rev-vdW-DF2 gives Al(CH3)Cl2 adsorbed on Al/Co-terminated CoAl(110) precovered with 13.2 Al per nm² (0.91 nm² cell) (remark: a bond is so stretched that an adsorbate may be little more than its pieces) an adsorption-induced work function change of -0.27 eV and a maximum harmonic vibrational wavenumber of the adsorbate of 3019 cm⁻¹. rev-vdW-DF2 predicts that Ti(N(CH3)2)2Cl2 adsorbed on Al-terminated Al3Ti(110) precovered with 2.9 CH3CH(CH2)CH3 per nm² (supercell area of 1.4 nm²) (remark: the layer rearranges into a higher form than its reference, and a lower one may exist; the search may have missed a lower arrangement of the layer) has an adsorption-induced work function change of -0.35 eV and a maximum harmonic vibrational wavenumber of the adsorbate of 3045 cm⁻¹. r2SCAN+rVV10 predicts that Si2Cl6 adsorbed on bare Al(111) (coverage 0.91 per nm², intact) (remark: partly dissociated, with a bond stretched by over 18%; at best metastable, as a reacted form is lower in r2SCAN+rVV10) has a work function change upon adsorption of 0.70 eV. rev-vdW-DF2 predicts that Al(Me-amd)Cl adsorbed on Al-terminated NiAl(100) (Me-amd: N,N'-dimethylacetamidinate) has a work-function difference between the surface with and without the adsorbate, one adsorbate per 1.0 nm² of 0.07 eV and a maximum harmonic vibrational wavenumber of the adsorbate of 3006 cm⁻¹. rev-vdW-DF2 gives SiH$_2$CH$_3$* on TaSi$_2$(10$\bar{1}$2) (Si-terminated) with 6.5 I per nm² pre-adsorbed (supercell area of 1.53 nm²) (remark: an adsorbed state may be short-lived; the search may have missed a lower arrangement of the layer) an adsorption-induced work function change of -0.16 eV and a maximum harmonic vibrational wavenumber of the adsorbate of 3049 cm⁻¹.